Simulation summary

Hg3BeTeS3 (space group R3m), -1.6% axial strain in the [1-100] direction by DFT-r2SCAN -> E(ε) − E(0) 0.936 meV atom⁻¹, longitudinal stress in uniaxial tension (+) or compression (−) -0.743 GPa
ZnCuScMg (space group F-43m) by SCAN -> average DOS within approximately ±0.2 eV of the Fermi level 0.505 states/eV per atom, average Fermi velocity 5.774 10⁵ m/s
Ga3AlAsSb3 (space group Cm) by DFT-r2SCAN -> mean atomic volume 27 Å³ per atom
Sr2CaBN3 (space group P4/mmm) by MACE-MPA-0 (machine-learned potential) -> bulk modulus K 75 GPa
AlInBeTe3Se (space group P1) by DFT-HSE06 -> theoretical band gap 1.7 eV
Cu2Pd (space group Fd-3m) by optPBE-vdW -> mean atomic volume 13 Å³ per atom
TeO3 (space group Pnna) by r²SCAN+D3(BJ) -> average electronic part of the relative permittivity 3.789, mean long-wavelength refractive index 1.947
HgCd2Se2Te (space group P3m1) by SCAN0 -> theoretical minimum direct energy gap 1.027 eV